At the PW91 level, a (11-20) slab of ordered Mg0.5Zn0.5O [No. 156] (4.9 Å film) shows a surface formation energy of 1.30 J/m^2.
According to r²SCAN, a (110) slab of ZnRu2Ge [No. 123] (4.2 Å film) has a surface formation energy of 1.87 J/m^2.
At the SevenNet-l3i5 (machine-learned potential) level, the (11-20) surface of WC-type MoN [P-6m2] (7.2 Å film) shows a surface formation energy of 1.71 J/m^2.
According to PET-MAD-S 1.6 (machine-learned potential), the (110) surface of B2 HfRu [Pm-3m] (11.3 Å film) has a surface formation energy of 2.59 J/m^2.
According to SevenNet-l3i5 (machine-learned potential), a (110) slab of B3 aluminium antimonide (13.1 Å film) has a surface formation energy of 0.47 J/m^2.
According to r²SCAN, a (100) slab of In2ScN3 [No. 36] (5.3 Å film) has a surface formation energy of 1.59 J/m^2.
According to GGA-PBE, a (100) slab of lanthanum aluminium oxide [No. 140] (8.1 Å film) has a surface formation energy of 1.16 J/m^2.
According to GGA-PBEsol, the (001) surface of Fe2CoNi [Cmcm] (8.1 Å film) has a surface formation energy of 2.36 J/m^2.